With scalar-relativistic r²SCAN, we obtain for an isolated pair of neutral Cu and Sr atoms (lowest electronic state found, the interaction energy over the bare nuclei's repulsion) (remark: not checked against measurements) a Coulomb screening function at an internuclear distance of 0.6 Å of 0.0376, a Coulomb screening function at an internuclear distance of 0.7 Å of 0.0243, a Coulomb screening function at an internuclear distance of 0.8 Å of 0.0157, a Coulomb screening function at an internuclear distance of 0.9 Å of 0.0104, a Coulomb screening function at an internuclear distance of 1 Å of 0.00715 and a Coulomb screening function at an internuclear distance of 1.1 Å of 0.00496. Calculations on the Ag + Lu system (two neutral atoms in free space) (lowest state found, E_int/Vnn, with Vnn the nuclear repulsion energy) with scalar-relativistic r²SCAN (remark: not checked against measurements) yield a Coulomb screening function at an internuclear distance of 1.5 Å of 0.000746, a Coulomb screening function at an internuclear distance of 1.6 Å of 0.000503, a Coulomb screening function at an internuclear distance of 1.8 Å of 0.000209, a Coulomb screening function at an internuclear distance of 2 Å of 5.42e-05, a Coulomb screening function at an internuclear distance of 2.2 Å of -3.04e-05 and a Coulomb screening function at an internuclear distance of 2.4 Å of -7.68e-05. With scalar-relativistic r²SCAN, we obtain for the Sb + Hf system (two neutral atoms in free space) (lowest state found, E_int/Vnn, with Vnn the nuclear repulsion energy) (remark: not checked against measurements; lacks spin-orbit coupling, which matters here) a Coulomb screening function at an internuclear distance of 1.1 Å of 0.00381, a Coulomb screening function at an internuclear distance of 1.2 Å of 0.00274, a Coulomb screening function at an internuclear distance of 1.3 Å of 0.00197, a Coulomb screening function at an internuclear distance of 1.4 Å of 0.00141, a Coulomb screening function at an internuclear distance of 1.5 Å of 0.00100 and a Coulomb screening function at an internuclear distance of 1.6 Å of 0.000701. With scalar-relativistic r²SCAN, we obtain for the Ni + Os system (two neutral atoms in free space) (lowest state found, E_int/Vnn, with Vnn the nuclear repulsion energy) (remark: not checked against measurements; lacks spin-orbit coupling, which matters here) a Coulomb screening function at an internuclear distance of 1.6 Å of 0.000201, a Coulomb screening function at an internuclear distance of 1.8 Å of -5.8e-05 and a Coulomb screening function at an internuclear distance of 2 Å of -0.000163. With scalar-relativistic r²SCAN, we obtain for the H + Ca system (two neutral atoms in free space) (lowest state found, E_int/Vnn, with Vnn the nuclear repulsion energy) (remark: not checked against measurements) a Coulomb screening function at an internuclear distance of 0.6 Å of 0.0878, a Coulomb screening function at an internuclear distance of 0.7 Å of 0.0639, a Coulomb screening function at an internuclear distance of 0.8 Å of 0.0472, a Coulomb screening function at an internuclear distance of 0.9 Å of 0.0348, a Coulomb screening function at an internuclear distance of 1 Å of 0.0249 and a Coulomb screening function at an internuclear distance of 1.1 Å of 0.0167. With scalar-relativistic r²SCAN, we obtain for the Pt + Hg system (two neutral atoms in free space) (lowest state found, E_int/Vnn, with Vnn the nuclear repulsion energy) (remark: not checked against measurements; lacks spin-orbit coupling, which matters here) a Coulomb screening function at an internuclear distance of 1.2 Å of 0.00200, a Coulomb screening function at an internuclear distance of 1.3 Å of 0.00141, a Coulomb screening function at an internuclear distance of 1.4 Å of 0.000978, a Coulomb screening function at an internuclear distance of 1.5 Å of 0.000671, a Coulomb screening function at an internuclear distance of 1.6 Å of 0.000451 and a Coulomb screening function at an internuclear distance of 1.8 Å of 0.000186. With scalar-relativistic r²SCAN, we obtain for an isolated pair of neutral Zn and Ru atoms (lowest electronic state found, the interaction energy over the bare nuclei's repulsion) (remark: not checked against measurements) a Coulomb screening function at an internuclear distance of 2.2 Å of -5.53e-05 and a Coulomb screening function at an internuclear distance of 2.4 Å of -9.56e-05. With scalar-relativistic r²SCAN, we obtain for the Ni + Se system (two neutral atoms in free space) (lowest state found, E_int/Vnn, with Vnn the nuclear repulsion energy) (remark: not checked against measurements) a Coulomb screening function at an internuclear distance of 2 Å of -0.000509.